According to HSE06 on r2SCAN geometries, the O atom (of those within 4 Å) whose 1s level changes most at an O vacancy holding one H (charge -1; with two electrons trapped on metals) in Ga-Zn-O in the amorphous phase (Ga:Zn at. ratio 5:1) (remark: such values missed their lab check; a learned potential made the glass; some sites include a lasting rearrangement of the glass) has a site-averaged ¹⁷O quadrupolar coupling magnitude abs(C_Q) over 15 sites bonded to 3 Ga of 5.24 MHz.
According to LDA on r2SCAN+rVV10 geometries, a freestanding Hf0.5Zr0.5O2 membrane with (101) faces and 3 cation layers, derived from the monoclinic P21/c polymorph (alternating Hf/Zr atomic layers, clean surfaces) (remark: not checked against measurements; the film left that phase as it relaxed, and what it became depends on the search) has a size of the vacuum-level shift from one face to the other of 0.09 eV.
At the HSE06 ΔSCF on r2SCAN+rVV10 geometries level, an F atom (in CF2; bonded to C; one of 2 alike) of reacted CF2 (turned into CClF2 (with Cl from the slab, on Si)) on chlorine-terminated silicon (111) with one chlorine atom on each outermost silicon atom (0.87 nm⁻² coverage) (remark: other products may be lower) shows a F 1s binding energy (referenced to the vacuum level of the adsorbate-free surface, calibrated to one measured line) of 692.02 eV.
According to r2SCAN+rVV10//rev-vdW-DF2, the loss of one Br atom from adsorbed SiBr2CH3 to the Mo(110) surface, leaving SiBrCH3* and Br* (remark: not checked against measurements) has a ΔE_rxn (species adsorbed separately) of -2.30 eV.
According to DFT-HSE06, interstitial H near the Al2O3/Al0.25Ga0.75N(0001) interface (5.0 Å into the Al0.25Ga0.75N from interface 2, the N face, (000-1), of Al0.25Ga0.75N against Al2O3, bonded to 1 N at charge +1, bonded to 1 Al + 2 Ga at charge -1) (remark: one site in one model; this method missed its lab check) has a Fermi-contact term A_iso for H-1, atom of highest spin density, q = 0 of 1188.9 MHz.
At the HSE06 on r2SCAN+rVV10 geometries level, GaN in the flat-layer P6_3/mmc-type hexagonal structure (planarity imposed), 33.3% of cation sites occupied by Lu (in-plane lattice fixed to that of wurtzite (0001) at -1% biaxial strain, one Ga32Lu16N48 special quasirandom structure) (remark: this method missed its lab check) shows a calculated E_g (counting any defect levels) of 2.83 eV.
According to ωB97M-V/C-PCM//B3LYP-D4 with no outer waters, the reaction [Cd(C2H3O2)(H2O)6]⁺ + C2H3O2⁻ ⇌ [Cd(C2H3O2)2(H2O)3] + 3 H2O in aqueous solution (ligand, in any protonation state: acetate) (remark: the same calculation in ωB97M-V/SMD missed its lab check) has a log K for binding at 25 °C of 11.8.
At the r2SCAN+rVV10 on rev-vdW-DF2 geometries level, an ordered monolayer of the phosphonic acid C18H39O3P (R-PO(OH)2 → RPO3H* + H*, R = octadecyl, H* on a surface anion) on bare tetragonal SrTiO3(001), TiO2-ended (molecular coverage 4.95 nm⁻², 3 per periodic cell) (remark: not checked against measurements) shows a ΔE_rxn per molecule (vs uncoated surface + gas, negative if favourable) of -4.15 eV.
At the r2SCAN+rVV10 level, the reaction SiCl4 → SiCl3* + Cl* (dissociative adsorption) on bare wurtzite ZnO(10-10) (periodic cell with a 1.34 nm² cross section) (remark: charges from the smooth valence density) shows a total Bader charge of the incoming gas-phase atoms with the products adsorbed of 0.21 e.
According to HSE06 ΔSCF on r2SCAN+rVV10 geometries, an N atom (in C6H18N3Ti; bonded to 2 C and Ti; one of 3 alike) of the adsorbed product of the step Si-H* + Ti(NMe2)4 → Si-Ti(NMe2)3* + HNMe2 on (100)-oriented Si0.5Ge0.5 in the 2×1 dimer reconstruction with one chemisorbed H at every dimer atom (0.82 nm⁻² coverage) (remark: its lab check passed, but had no case like this; one random arrangement of the alloy; the product may have lower forms) has a N 1s binding energy (referenced to the vacuum level of the adsorbate-free surface, calibrated to one measured line) of 402.91 eV.
According to r2SCAN+rVV10 on rescaled rev-vdW-DF2 geometries, Hf in place of one Zr atom 4.3 Å below the Si-terminated ZrSi2(021) surface (axes c < a < b) (remark: the same calculation in rev-vdW-DF2 missed its lab check on pure metals) has an E_f(Hf_Zr) with respect to solid Hf and Zr of 0.28 eV and an energy change on moving the impurity to this site from an equivalent site 4.6 Å below the surface of 0.01 eV.
At the r2SCAN+rVV10 level, rutile TiO2 with 1 In for Ti and 1 interstitial H in 16 formula units (lowest arrangement found, stress-free, space group P1, the ideal rutile cell's axes a ≤ b) (remark: not checked against measurements; the rutile cell can't hold a distortion that may lower it; the cell is polar, so this may be a frozen ferroelectric's response; undoped rutile TiO2 comes out much too soft; includes local shifts around the defects) shows an ionic polarization calculated from formal charges of 5.7 μC cm⁻².
At the DFT-HSE06 level, F on O's site next to Nb on Hf's site in monoclinic HfO2 (P21/c) (charge 0, spin 1, on the O site with 3 Hf at a mean 2.08 Å, about C1 symmetry, nucleus: O with 3 Hf at 2.12 to 2.22 Å and 1 Nb at 2.17 Å, 2.17 Å from the atom with the most spin) shows a p-orbital spin population in the atom's PAW sphere of 0.009 electrons.
At the r2SCAN + T-matrix and Boltzmann transport level, Mg on In's site in ZnInGaO4 (R3m) (ordered model, charge +1, no free-carrier scattering, 1e20 defects/cm³) (remark: this method missed its lab check on dopants that give free carriers; the defect's scattering is probably a little low; the real, disordered material conducts heat much less well) shows a defect contribution to the mean phonon scattering rate at 0.5 THz of 0.068 ns⁻¹ and a defect contribution to the mean phonon scattering rate at 1 THz of 1.2 ns⁻¹.
According to harmonic transition-state theory on rev-vdW-DF2, CHC* dissociation to C2* + H* over Si-precovered, Si-terminated NbSi2(10-12) (11.7 adatoms/nm²) (simulation cell of 1.53 nm² in the surface plane) (remark: this method missed its lab check on clean surfaces' barriers; the surface itself rearranges; the layer rearranges into a lower form than its reference; the layer has a lower arrangement that the search missed; the barrier may be too high, as the path starts above the reactants' lowest state; a lower path, on which other bonds change too, may exist) has a log10(k_rev/s⁻¹) at 300 °C, per site at unit coverages of -0.3.
According to HSE06 on r2SCAN geometries, an In atom (bonded to 7 O at 2.14 to 2.58 Å) in In-Ga-O in the amorphous phase (In:Ga at. ratio 3:1) (non-defective cell, melt-quench realization 5) (remark: such values missed their lab check, which had only other elements; a learned potential made the glass) has a ¹¹⁵In quadrupolar coupling constant C_Q of 66 MHz.
According to ωB97M-V/C-PCM//B3LYP-D4, the aqueous cleavage of the Si-N bond of Si(OSiH3)3-NHSiH3 (a cluster model of silicon oxynitride) by H2PO4⁻ (3 further explicit waters, etchant at 1 mol/L, associative path) (remark: this method missed its lab check; ωB97M-V's Si-N barriers are far below those from measured etch rates) has a ΔG‡ at 25 °C (maximum rise in G from the reactants or any prior minimum) of 68.0 kJ mol⁻¹ and a log10 of the reaction rate per bond in 1/s from the Eyring equation at 25 °C with 1 M etchant of 0.9.
At the r2SCAN+rVV10 level, a Cl atom (in Cl3Hf; bonded to Hf, and to Ga of the surface; one of 2 alike) of reacted HfCl4 (split into Cl3Hf (on Ga and O) and Cl (on Ga)) on clean β-Ga2O3(010) surface (0.73 nm⁻² coverage) (remark: the surface is metastable, as it has a lower form; other products may be lower) shows a chlorine–hafnium bond length of 2.65 Å, a chlorine–gallium bond distance to the surface of 2.25 Å and a vertical position with respect to the top non-H surface atom prior to adsorption of 1.8 Å.
At the DFT-r2SCAN level, a freestanding 4.28-nm-thick (010)-oriented thin film of orthorhombic Si2Ti (Cmcm) (31 atomic layers, Si termination top and bottom, bulk-truncated d_12(Si–Ti) = 1.99 Å, 300 K, I ∥ [100], site-projected within atomic spheres) shows a proportion of the total ballistic conductance G_bal in atomic plane 19 from the top (a plane of silicon) of 0.5 %, a proportion of the total ballistic conductance G_bal in atomic plane 20 from the top (a plane of titanium) of 5.6 %, a proportion of the total ballistic conductance G_bal in atomic plane 21 from the top (a plane of silicon) of 1.1 %, a proportion of the total ballistic conductance G_bal in atomic plane 22 from the top (a plane of titanium) of 5.3 %, a proportion of the total ballistic conductance G_bal in atomic plane 23 from the top (a plane of silicon) of 0.5 % and a proportion of the total ballistic conductance G_bal in atomic plane 24 from the top (a plane of silicon) of 0.5 %.
According to rev-vdW-DF2//r2SCAN+rVV10, the ligand transfer F* + HBr → Br* + HF, which hands Br to a top Sn atom (originally bonded to 5 O and 1 F) on fluorinated rutile SnO2(110) (9.3 F/nm²) (lateral cell area of 1.29 nm²) (remark: not checked against measurements; sensitive to the slab's thickness) has an adsorption energy of the unreacted molecule (negative = exothermic) of -0.32 eV, a ΔE_rxn (separated reactants → separated products) of -0.41 eV, a reaction energy from the separated reactants to the adsorbed products, before desorption of -0.68 eV and an energy change on desorption of the gaseous product of 0.27 eV.
At the DD-r2SCAN level, the N_i–N_i complex in 4H-CSi (global-minimum configuration found for each charge state) (remark: not checked against measurements) shows a defect relaxation volume for q = 0 of 18.4 Å³, a rate of change of formation energy with (001) in-plane biaxial tensile strain at charge 0 of -516 meV/%, a strain derivative of the defect formation energy for uniaxial stress along [100] (tensile strain positive), charge state 0, minimum over defect orientations of -397 meV/% and a strain derivative of the defect formation energy for uniaxial stress along [100] (tensile strain positive), charge state 0, maximum over defect orientations of -94 meV/%.
According to DFT-HSE06, Ga on Mg's site next to N on O's site in MgO (Fm-3m) (charge +1, spin 1/2, about C2v symmetry, nucleus: O with 1 Ga at 2.06 Å and 5 Mg at 2.11 to 2.18 Å, 2.88 Å from the atom with the most spin, mean of 4 alike) has a ¹⁷O principal hyperfine coupling constant (smallest in magnitude) of 1.74 MHz, a ¹⁷O A-tensor eigenvalue of intermediate magnitude of 1.83 MHz, a ¹⁷O A-tensor eigenvalue of largest magnitude of -4.56 MHz and a core-polarization contribution to the ¹⁷O isotropic hyperfine coupling constant of 1.41 MHz.
According to DFT-r2SCAN, an O atom (bonded to 2 In and 1 Ga; 3.06 Å from the defect) at an O vacancy with one H 3.7 Å away (charge -1; as H on metal; the missing O was bonded to 4 In; the metals nearest to the vacant site are Ga at 1.7 Å, In at 1.7 Å, In at 1.8 Å, In at 3.2 Å and Zn at 3.6 Å) in amorphous In-Ga-Zn oxide (In:Ga:Zn = 4:1:1) (remark: not checked against measurements; a learned potential made the glass; it may ionize in a larger cell; metals trap two of the electrons, and in HSE06 such forms are almost never as stable as charge +1; without the cell's charged background, about 0.2 eV higher per unit of positive charge; with the core hole its sign may differ) has an initial-state chemical shift of the O 1s binding energy from its mean in the defect-free film of -0.26 eV and an initial-state ΔBE(O 1s) vs. the same atom without the defect of -0.24 eV.
At the DFT-r2SCAN level, the P_Si–v_Si complex in alpha-quartz O2Si (net spin moment: 1 μB for charge -2, 0 μB for charge -3, metastable defect configuration for charge -3) (remark: one charge is never the lowest (negative U); an unsure charge correction; such energies were too low in their lab check) shows a vertical PL energy, conduction band electron captured by the defect at q = -2 of 0.28 eV, a vertical photoionisation energy for electron release from charge state -3 of 3.20 eV, a photon energy of vertical emission on hole capture at charge -3, if radiative of 3.41 eV and a Franck-Condon photoionization energy for hole release from charge -2 of 6.33 eV.